DFT results

Within AMSET without the carriers' screening of phonons (r2SCAN's bands fitted to HSE06's, with spin-orbit coupling), Cd2ZnS3 [Cc] is found to have a μ$_{p}$ at 600 K from AMSET of 8 cm²/Vs, a p-type PF_max (AMSET, 600 K) of 14.3 μW/(cm K²), a thermoelectric power from AMSET for 10¹⁹ holes/cm³ at 600 K of 483 μV/K, a maximum p-type thermoelectric figure of merit at 600 K (assumed κ$_{L}$) of 0.55, an AMSET hole mobility along the second-best axis at 600 K of 8 cm²/Vs and a polar optical phonon scattering rate of holes in the pure crystal at 600 K of 235.4 per ps.
Within DFT-r2SCAN, Sr$_{3}$SnN$_{3}$ [No. 148] is found to have a net magnetic moment μ of 0.00 μB/atom.
Ca4Bi2O [I4/mmm] was studied in r2SCAN+rVV10, where its calculated E$_{gap}$ equals 1.15 eV.
SmAuGa [No. 62] was studied in DFT-r2SCAN, where its volume per atom equals 21.4 A^3/atom.
MgGeN$_{2}$ [No. 122] was studied in r2SCAN+rVV10, where its theoretical density equals 4.45 g/cm3, its E$_{hull}$ (compound itself excluded from the hull) equals 26 meV/atom and its cohesion energy equals 4.63 eV atom⁻¹. Experiment gives MgGeN2 (Pna21) a density of 4.41 g/cm³ (X-ray density, X-ray powder diffraction).
Within r2SCAN+rVV10, Sr2NbO4 [I4/mmm] is found to have a bulk elastic modulus of 145 GPa.
Within r2SCAN+rVV10, ordered AlAs$_{0.875}$P$_{0.125}$ [No. 216] is found to have a theoretical density of 3.57 g/cm3, an E$_{hull}$ (compound itself excluded from the hull) of 3 meV/atom and a cohesion energy of 4.05 eV atom⁻¹.
CaHfN$_{2}$ [No. 166] was studied in r2SCANh, where its volume per atom equals 13.0 A^3/atom.
Within linear response in r2SCAN, MgAg3 [I4/mmm] is found to have a λ$_{ep}$ of 0.20.
Within r2SCAN, from the optical spectrum, A15 Ti3Hg [Pm-3n] is found to have a Drude plasma frequency of 2.25 eV.
Within vdW-DF-cx, Rb$_{3}$Ga$_{2}$As$_{2}$ [No. 71] is found to have a volume per atom of 31.7 A^3/atom.
Within Boltzmann equation in the hybrid HSE06, ZnBeO$_{2}$ [No. 122] is found to have a relative weight of the Wigner coherence term in κ$_{lat}$ at 300 K (BTE with the HSE06 hybrid functional) of 1.21 %, a HSE06 Boltzmann-transport lattice thermal conductivity anisotropy (highest/lowest direction) at 300 K of 1.16, a HSE06 Boltzmann-transport lattice thermal conductivity κ$_{l}$ along the poorest-conducting direction at 300 K of 23.82 W m⁻¹ K⁻¹, an average phonon linewidth-to-frequency ratio at 300 K from the Boltzmann transport equation with HSE06 of 0.88 % and an average lattice thermal conductivity at 300 K (HSE06) of 26.32 W m⁻¹ K⁻¹.